formula & symmetry & functional & average volume per atom [Å3/atom] \\
\hline
monoclinic WMo₃N₄ & P2/m, no. 10 & PBE & 10.1 \\